| Compound | Space group | Case | Method | Remark | Result |
|---|---|---|---|---|---|
| 3C-SiC | F-43m | F on C's site, 3C polytype, charge +2, spin 1/2, about C3v symmetry, nucleus: C with 4 Si at 1.87 to 1.89 Å, 3.57 Å from the atom with the most spin, mean of 3 alike | DD-PBE0 on HSE06 geometries | probably depends on the cell's size | A_iso(¹³C) 11.9 MHz; ¹³C anisotropic hyperfine parameter b (A∥ = a + 2b) 0.07 MHz; N↑ − N↓ in the atom's Voronoi cell 0.002 electrons |
| cubic carbon (C) | Fd-3m | monovacancy neighboring a monovacancy (V_C–V_C), charge +1, spin 1/2, about Cs symmetry, nucleus: C with 4 C at 1.54 to 1.57 Å, 2.44 Å from the atom with the most spin, mean of 2 alike | HSE06 hybrid DFT | may be spin-contaminated | A_iso(¹³C) 20.7 MHz; ¹³C anisotropic hyperfine parameter b (A∥ = a + 2b) 2.91 MHz; N↑ − N↓ in the atom's Voronoi cell 0.023 electrons; net s-electron spin within the atom's projector augmented-wave sphere 0.003 electrons; p contribution to the site's PAW-sphere spin magnetisation 0.014 electrons |